Simulation summary

hybrid DFT (HSE06) predicts that BrCeCs2I5 (space group Cm, no. 8) (remark: doubtful: this method may have relaxed the cell to another structure than the given one) has a mixing enthalpy with respect to P$\bar{3}$m1 Cs$_2$CeBr$_6$ and P$\bar{3}$m1 Cs$_2$CeI$_6$ of 0.916 meV per atom.

HSE12s gives a (110) slab of RuPt$_5$Pd$_4$ intermetallic (space group P4/mmm, No. 123) (5.8 Å slab) (remark: doubtful: it includes the strain energy of another functional's geometry) a specific surface energy of 1.9 J m⁻².